Task: estimate the hybrid DFT (HSE06) result for the neutral point defect V_Se (site 3 of 4) in a sheet of Se8 Ta1 Zr3 (36-atom cell).
Answer: mean density of states in a window of roughly ±0.4 eV centred on E_F 0.220 states/eV per atom